DFT results

monoclinic ZrO2 (P21/c), Y on Zr's site next to interstitial H, charge +1, spin 1/2, about C1 symmetry, nucleus: Zr with 7 O at 2.06 to 2.31 Å, 2.13 Å from the atom with the most spin
functional: HSE06 hybrid DFT
remark: a lower, rearranged state exists; the isotropic part lacks core polarization
axial ⁹¹Zr hyperfine coupling b (A∥ = a + 2b): 0.37 MHz

monoclinic HfO2 (P21/c), N on O's site next to Zr on Hf's site, charge 0, spin 1/2, on the O site with 3 Hf at a mean 2.08 Å, about C1 symmetry, nucleus: Zr with 6 O at 2.04 to 2.25 Å and 1 N at 2.19 Å, part of the defect, 2.19 Å from the atom with the most spin
functional: PBEsol on HSE06 geometries
remark: this charge is never the stable one; the isotropic part lacks core polarization
axial ⁹¹Zr hyperfine coupling b (A∥ = a + 2b): 0.41 MHz

HfZrO4 (Pc), W on Hf's site next to a vacancy of Zr, polar orthorhombic phase, Hf and Zr in alternate (001) planes, charge -3, spin 1/2, about C1 symmetry, nucleus: Zr with 7 O at 2.03 to 2.26 Å, 3.75 Å from the atom with the most spin
functional: HSE06 hybrid DFT
remark: hardly checked against measurements for such a metal; the isotropic part lacks core polarization
axial ⁹¹Zr hyperfine coupling b (A∥ = a + 2b): -0.86 MHz

ZrSiO4 (I41/amd), N on O's site next to a vacancy of O, charge 0, spin 1/2, about Cs symmetry, nucleus: Zr with 7 O at 2.06 to 2.24 Å, 3.76 Å from the atom with the most spin
functional: r²SCAN on HSE06 geometries
remark: this charge is never the stable one; the isotropic part lacks core polarization; in a test radical the isotropic part was over 25% off the all-electron value
axial ⁹¹Zr hyperfine coupling b (A∥ = a + 2b): -6.58 MHz

C (Fd-3m), Zr on C's site, charge +1, spin 1/2, about Cs symmetry, nucleus: Zr with 12 C at 1.90 to 2.65 Å, part of the defect, 1.9 Å from the atom with the most spin
functional: PBEsol on HSE06 geometries
remark: the isotropic part lacks core polarization
axial ⁹¹Zr hyperfine coupling b (A∥ = a + 2b): -21.4 MHz